DFT results

## non-crystalline SiO2 carrying 4.1 Si-CH3 terminations per nm² of surface, O atom (in C12H28HfO4; bonded to C and Hf, and to Si of the surface) of reacted Hf(OiPr)4 (split into C9H21HfO3 (on O) and C3H7O (on Si)), areal coverage of 0.34 per square nanometer
r²SCAN ΔSCF on r²SCAN+rVV10 geometries results
remark: its lab check passed, but had no case like this; one small patch, and a learned potential made the glass; other products may be lower
E_B(O 1s) (adsorbate-free surface E_vac = 0, calibrated to one experimental line): 537.61 eV
O 1s chemical shift referenced to the substrate's own O 1s line: 0.27 eV
O 1s BE shift from the substrate line (initial-state part only): 0.59 eV
final-state contribution to the O 1s core-level shift relative to the substrate peak: -0.32 eV

## amorphous HfO2 with 6.7 OH per nm², surface O atom (bonded to 2 Hf, and to Si of the adsorbate; 1.3 Å below the adsorbate-free surface's top heavy atom) beside intact adsorbed SiMeCl3, coverage 0.84 per nm²
HSE06 ΔSCF on r²SCAN+rVV10 geometries results
remark: its lab check passed, but had no case like this; one small patch, and a learned potential made the glass; at best metastable, as a reacted form is lower; a bond of the surface opens
E_B(O 1s) (adsorbate-free surface E_vac = 0, calibrated to one experimental line): 535.88 eV
O 1s chemical shift referenced to the substrate's own O 1s line: 1.53 eV